Computed values

Task: estimate the TASK result for the (010) surface of Hg3STe2 (Cmc21) (11.5 Å film).
Answer: E_vac − E_CBM 4.2 eV

Q: What does r2SCAN give for ordered Mg0.5Cd0.5S0.5Se0.5(010) surface (No. 8) (4.2 Å thin film)?
A: The E_vac − E_CBM is 3.3 eV.

Q: What does r2SCAN give for the (110) surface of RuPtNi2 (P4/mmm) (9.3 Å film)?
A: The density of states N(E) averaged over approximately E_F ± 0.2 eV is 1.202 states/eV per atom.

Task: estimate the r2SCAN result for HfPd2P2 (No. 164).
Answer: a-axis lattice constant 3.900 Å, c-axis length 6.200 Å, ρ 9.219 g/cc, mean nearest-neighbour (NN) spacing 2.434 Å and min. internuclear distance 2.370 Å

Q: What does HSE06 give for Ti2Ag(101) surface (No. 139) (11.3 Å thin film) (remark: doubtful: it includes the strain energy of another functional's geometry)?
A: The γ_surf is 2.1 J/m^2.

Task: estimate the r2SCAN result for La3PSe2(010) surface (No. 12) (6.4 Å thin film).
Answer: mean nearest-neighbour (NN) spacing 2.965 Å, separation of the film's two opposite outermost atomic planes 4.356 Å and min. internuclear distance 2.921 Å

Q: What does r2SCAN give for ordered Cd0.4Zn0.6Se (No. 160)?
A: The a-axis lattice constant is 4.124 Å and the c-axis length is 51.08 Å.

Q: What does PBEsol give for CdZnSiO4 (No. 10)?
A: The ΔH_f is -1.9 eV/atom.